Compound, Symmetry, System, Functional, a-axis lattice constant [Å], Cell length c [Å], avg. dopant–NN distance (4 neighbors) [Å], Relative change in volume per atom [%]
Si3Sn, P-4m2, "arsenic atom occupying a tin lattice site, on 1 of 8 sublattice sites", r²SCAN, 4.002, 5.740, 2.447, -1.722